Calculated properties

formula & space group & case & functional & E$_f$ [eV atom⁻¹] & expt. \\
\hline
CaMn$_4$O$_8$ & P-1 & - & r2SCAN & -2.3 & - \\
sodium zirconate & C2/c & - & HSE06 & -2.6 & - \\
NaScTiO$_4$ & Pmc2$_1$ & - & r2SCAN & -3.3 & - \\
AgZnInSe$_3$ & I-42d & - & r²SCAN+rVV10 & -0.6 & - \\
AuCr$_7$N$_{16}$ & Amm2 & - & r2SCAN & 0.0 & - \\
VRhP & Pnma & - & r2SCAN & -0.9 & - \\
SrFe$_2$O$_6$ & P-31m & - & r2SCAN & -1.8 & - \\
Sr$_6$YAl(BO$_3$)$_6$ & R-3 & - & r2SCAN & -3.1 & - \\
TlCuHfSe$_3$ & Cmcm & - & r²SCANh & -1.0 & - \\
RuTa3S6 & P6322 & no spin & r²SCAN+rVV10 & -1.2 & - \\
Cd2AsBr & I-42d & - & r²SCAN+rVV10 & -0.4 & - \\
PdAu2Se & Cmcm & - & r2SCAN & 0.0 & - \\
Zr$_4$SnSi$_7$ & P-1 & - & r2SCAN & -0.6 & - \\
NaSn$_2$Se$_3$ & C2/m & - & r²SCAN+rVV10 & -0.7 & - \\
Mn$_2$Co$_3$Ga & Cmmm & - & r2SCAN & -0.2 & - \\
TaV2C & Cmcm & - & r2SCAN & -0.4 & - \\
Ag2SnTe2S & Cc & - & r2SCAN & -0.2 & - \\
GaSnSbO6 & P42nm & - & r2SCAN & -1.8 & - \\
LuScTa2O8 & P2 & - & r2SCAN & -3.5 & - \\
ZnAlSbTe & R3m & - & r²SCAN+rVV10 & -0.4 & - \\
MgZn$_2$P$_2$ & P-3m1 & - & r²SCAN+rVV10 & -0.5 & - \\
Hf3Co2Zn3 & Cmcm & - & r2SCAN & -0.1 & - \\
monoclinic cobalt diarsenide & - & - & r2SCAN & -0.3 & formation enthalpy = -92.1 kJ/mol \\
Tl$_3$NbTe$_4$ & I-43m & - & r²SCAN+rVV10 & -0.4 & - \\
Th$_3$Pt$_3$Sb$_4$ & I-43d & - & r2SCAN & -1.3 & - \\
Fe$_7$Al(PO$_4$)$_8$ & P1 & - & r²SCAN+U & -2.3 & - \\
Ba$_3$In$_2$O$_6$ & I4/mmm & - & HSE06 & -2.2 & - \\
Ba15MgTe8O40 & P1 & - & r²SCANh & -2.2 & - \\
Y4GaN3 & P63/mmc & - & r²SCAN+rVV10 & -1.6 & - \\
HfZrO4 & Cmmm & - & r2SCAN & -3.7 & - \\
PbV$_{12}$O$_{30}$ & P1 & - & r²SCAN+U & -2.3 & - \\
Ti$_5$Se & C2/m & - & r2SCAN & -0.3 & - \\